* cubic BaZrO3: GLLB-SC (remark: doubtful) hole conductivity effective mass (directional harmonic mean) 1.321 m_e
* Bi2SeTe2, 2D sheet, 2L, parallel, top-layer Te over bottom-layer Se: rev-vdW-DF2 (remark: doubtful) E_vac − E_VBM 5.93 eV
* SrSe2 [I4/mmm]: r²SCAN effective mass of electrons 0.49 m_e
* monoclinic Al2Ga2N2PAs [Pm], (3,3) superlattice: PBEsol average DOS within approximately ±0.4 eV of the Fermi level 0.106 states/eV per atom
* Nb2AsP [Cm]: WC (remark: doubtful: it includes the strain energy of another functional's geometry) E_form -0.90 eV per atom
* PtNiSe2, 2D sheet, 2L, parallel, top-layer Se over bottom-layer Ni: PBE+D3(BJ) (remark: doubtful) electron work function 5.02 eV
* trigonal K2SnGeSb2 [P3m1], (1,1) superlattice: TPSS calculated bandgap energy 0.24 eV
* hexagonal TaWSe4 [P-6m2]: PBE (remark: doubtful: it includes the strain energy of another functional's geometry) E_form -0.66 eV per atom
* orthorhombic MnCoPdNi [Pmmm]: PBEsol average DOS within approximately ±0.4 eV of the Fermi level 1.216 states/eV per atom, spin polarisation in the vicinity of the Fermi level -8.27 %, highest spin moment of any atom 3.129 μ_B
* trigonal In2SbAs [P3m1], (4,4) superlattice: PBE V/N 33.0 Å³ per atom
* TaCuS2 [P63mc]: vdW-DF-cx E_form -0.99 eV per atom
* InGaS2, 2D sheet: rev-vdW-DF2 (remark: doubtful) E_vac − E_VBM 6.73 eV